When rhombohedral ordered In0.75Ga0.25Se0.5S0.5 (R3m) (+1.5% [11-20] uniaxial strain) is calculated with rVV10, the volume per atom is 28 Å^3/atom. When cubic perovskite RbMgCl3 (under biaxial strain of -0.5% in the (110) plane) is calculated with PBEsol+D3, the calculated minimum direct band gap is 4.755 eV. When Pb3CdSeTe3 (Amm2) is calculated with HISS, the calculated minimum direct band gap is 1.179 eV, the hole effective mass (harmonic mean over directions) is 0.159 m₀, the G_VRH is 16.48 GPa, the isotropic Young's modulus in the Voigt–Reuss–Hill (VRH) scheme is 41.49 GPa, the VRH Poisson's ratio is 0.259 and the longitudinal wave velocity of the polycrystalline aggregate is 2.602 km s⁻¹. When rhombohedral ordered Cd0.4Zn0.6Te (R3m) is calculated with PET-OMAD-S (machine-learned potential), the bulk modulus B is 44 GPa.